{"formula": "SiCO glass without hydrogen (carbon content 9 at.%, represented by Si42C10O64)", "case": "reaction Si-O + HF → Si-F + H-O of one molecule with one Si-O bond, single typical site: bond length 1.63 Å, Si under attack with 4 O neighbors, departing O with 2 Si neighbors and a bond angle of 134°", "xc": "r2SCAN+rVV10", "remark": "the glass is a bond-switching model", "ΔE_ZPE (free gas + empty glass → pre-reactive complex) [eV]": 0.08}
{"formula": "diamond cubic Si", "sg": "Fd-3m", "case": "Ga on Si's site next to interstitial C, charge -1", "xc": "r2SCAN", "remark": "such values missed their lab check; one k-point can split like atoms by about 0.3 eV; the frozen core may make Si's shifts 10 to 20% too large", "initial-state Si 2p core-level binding energy shift relative to the pristine crystal, averaged over 2 atoms at 4.0 Å from the defect center (lower value of 2 inequivalent site types at that distance) [eV]": -0.41, "Si 2p BE shift vs. defect-free bulk in the initial-state approximation (single atom 4.0 Å from the defect centre, higher-valued of 2 environments at this distance) [eV]": -0.29, "initial-state chemical shift of the Si 2p binding energy with respect to the defect-free host, averaged over 2 atoms located 4.4 Å from the center of the defect [eV]": -0.28, "initial-state chemical shift of the Si 2p binding energy with respect to the defect-free host, averaged over 2 atoms located 4.8 Å from the center of the defect [eV]": -0.46}
{"formula": "clean Ir(111)", "case": "Cl atom (bonded to Mo, and to Ir of the surface; Cl-Mo 2.82 Å, Cl-surface Ir 2.36 Å) of intact adsorbed MoOCl4, adsorption density 0.98 nm⁻²", "xc": "r2SCAN ΔSCF on r2SCAN+rVV10 geometries", "remark": "not checked against measurements; partly dissociated, with a bond stretched by over 18%; at best metastable, as a reacted form is lower", "ΔBE(Cl 2p3/2) vs. Cl bonded to Mo in MoOCl4(g) (adsorbate-free surface work function Φ added) [eV]": -2.68, "initial-state contribution to the Cl 2p3/2 core-level shift relative to Cl bonded to Mo in gas-phase MoOCl4, with the work function of the adsorbate-free surface added [eV]": -0.20, "final-state component ΔE_final of the Cl 2p3/2 shift from Cl bonded to Mo in MoOCl4 gas, after addition of the work function of the surface without adsorbate [eV]": -2.48}
{"formula": "amorphous InGaZnO4 quenched at 270 K/ps", "case": "In atom (bonded to 6 O at 2.17 to 2.32 Å), defect-free, melt-quenched sample 8", "xc": "HSE06 on r2SCAN geometries", "remark": "such values missed their lab check, which had only other elements; a learned potential made the glass", "indium-115 quadrupolar coupling C_Q [MHz]": -205}
{"formula": "clean W(110)", "case": "reaction Mo(PhEt)2 → C16H19Mo* + H* (by C-H scission; Mo(PhEt)2 = bis(ethylbenzene)molybdenum) at a full inhibitor layer of bis(dimethylamino)dimethylsilane (bound by SiMe2(NMe2)2 → SiC4H12N* + C2H6N*; 1.3 per nm²), slab cell with a surface area of 1.48 nm²", "xc": "r2SCAN+rVV10", "remark": "the inhibitors move aside, over an unknown barrier", "net Bader charge of the reacting C atom at the TS [e]": -0.23, "net Bader charge of the reacting H atom at the TS [e]": -0.14}
{"formula": "native oxide of molybdenum, modeled as amorphous MoO3 with 4.1 OH per nm²", "case": "reaction Ru(EtCp)2 → C14H17Ru* + H* (by C-H scission; Ru(EtCp)2 = bis(ethylcyclopentadienyl)ruthenium), slab cell with a surface area of 1.46 nm²", "xc": "optB88-vdW//r2SCAN+rVV10", "remark": "r2SCAN+rVV10 missed its lab check on barriers; a lower path may exist; one patch of a glass that a learned potential made", "transition-state energy referenced to the reactants at infinite separation [eV]": -0.12}
{"formula": "reaction of Si(OH)F2-H with F⁻ in water that breaks the Si–H bond", "case": "with 3 extra explicit water molecules and 1 M etchant, via an associative route", "xc": "ωB97M-V/SMD//B3LYP-D4", "remark": "this method missed its lab check", "gas-phase electronic component of the free-energy barrier at 25 °C [kJ mol⁻¹]": 169.4, "implicit-solvent correction to the activation free energy at 25 °C [kJ mol⁻¹]": -70.7, "zero-point energy contribution to the Gibbs free energy of activation at 25 °C [kJ mol⁻¹]": -8.9, "thermal enthalpy part of the Gibbs energy barrier at 25 °C [kJ mol⁻¹]": -6.5, "ΔG‡ − ΔH‡ at 25 °C (entropic term, −TΔS‡) [kJ mol⁻¹]": 15.2}
{"formula": "H/Ge(111)", "case": "gain peak (mostly the symmetric As-H stretch of AsH2 bonded to Ge) in the infrared difference spectrum (after less before, reacting groups only, field normal to the surface, 20 cm-1 line width) of the step AsH3(g) + H* → AsH2* + H2(g) (at a surface Ge atom), A_cell = 1.2 nm²", "xc": "r2SCAN+rVV10", "remark": "not checked against measurements; this method's intensities are noisy on Si and Ge, and weak ones by twofold or more; the product may have lower forms", "gain in integrated IR intensity per cell, taken as that of one line of matching height [km/mol]": 2.6}
{"formula": "clean NiSi(010) slab (Miller indices referred to the Pnma cell with b shortest)", "case": "C atom (in CF2; bonded to 2 F, and to 2 Si of the surface) of reacted CF3 (split into CF2 (on Si) and F (on Si)), adsorption density 0.89 nm⁻²", "xc": "RPBE ΔSCF on r2SCAN+rVV10 geometries", "remark": "its lab check passed, but had no case like this; the thin slab distorts; the surface is metastable, as it has a lower form; other products may be lower", "Fermi-referenced C 1s XPS binding energy calibrated to a single measured peak [eV]": 286.84}
{"formula": "reaction SiCH3* + H* → CH4* + Si* on Ru/Si-terminated CsCl-type RuSi(110)", "xc": "harmonic transition-state theory on r2SCAN+rVV10//rev-vdW-DF2", "remark": "the same calculation in rev-vdW-DF2 missed its lab check on barriers", "lg(k_f/s⁻¹) at 200 °C, site-normalised, unit coverages": -15.0, "lg(k_f/s⁻¹) at 300 °C, site-normalised, unit coverages": -10.2, "lg(k_f/s⁻¹) at 400 °C, site-normalised, unit coverages": -6.7, "log10(k_rev/s⁻¹) at 300 °C, per site at unit coverages": -5.7}
{"formula": "gas-phase reaction Si(SiCl3)(NMe2)3 → Si(NMe2)3 + SiCl3", "xc": "a collision-limit estimate on CCSD(T)//PBE0-D3(BJ)", "remark": "not checked against measurements", "log10 of the upper-bound first-order rate constant (s⁻¹) in the high-pressure limit at 200 °C": -18.7, "log10 of the upper-bound first-order rate constant (s⁻¹) in the high-pressure limit at 300 °C": -11.9, "log10 of the upper-bound first-order rate constant (s⁻¹) in the high-pressure limit at 400 °C": -7.1}
{"formula": "gas-phase reaction e + RuO2Cl2 → RuOCl2 + O⁺ + 2e", "xc": "CCSD(T)//ωB97X-D3(BJ)", "remark": "not checked against measurements; some of this molecule's thresholds have a large triples correction; a ground state's spin is unsure; spin-contaminated", "thermodynamic threshold (T = 0 K) [eV]": 17.42}
{"formula": "gas-phase reaction Ni(acac)2 → Ni(CH3C(O)CHCO)(acac) + CH3", "case": "acac: acetylacetonate", "xc": "a collision-limit estimate on r2SCAN-D4//PBE0-D3(BJ) with Lindemann falloff", "remark": "not checked against measurements; the program warned about an electronic state; a ground state's spin is unsure", "log₁₀ k_ub (s⁻¹), upper bound at T = 300 °C and p(N2) = 100 Pa": -5.2}
{"formula": "P63mc ZnO containing 1.2×10²¹ cm⁻³ of Ti_Zn substitutional defects (2.78% of Zn sites)", "case": "neutral dopants in a periodic supercell, undoped r2SCAN lattice parameters, without SOC", "xc": "r2SCAN", "remark": "not checked against measurements", "Fermi energy above the conduction band edge for jellium doping of the pure host to the same electron density [eV]": 1.691}
{"formula": "clean Ru(0001)", "case": "reaction CF3COOH → O2CCF3* + H*, in-plane cell area 1.01 nm², pressure of the gas 10 Pa", "xc": "transition-state theory on r2SCAN+rVV10", "remark": "this method missed its lab check on sticking probabilities", "activation energy of the reaction from the adsorbed state, from the local Arrhenius slope at 250 °C [eV]": 0.53, "log10 of the first-order pre-exponential factor for reaction of the adsorbed species in s⁻¹ at 250 °C": 14.3, "common logarithm of the forward reaction rate coefficient (per second, from the adsorbed state) at 250 °C": 9.2, "log10 k_r (reverse reaction, k_r in s⁻¹) at 250 °C": -0.5, "log10 of the probability of reaction per gas-surface collision at 250 °C": 0.0}
{"formula": "electron-impact ion-pair formation from gas-phase MoCl(CO)2 giving Mo(CO)2⁺ and Cl⁻", "xc": "PBE0-D3(BJ)//ωB97X-D3(BJ)", "remark": "not checked against measurements; a ground state's spin is unsure", "thermodynamic threshold (T = 0 K) [eV]": 7.86}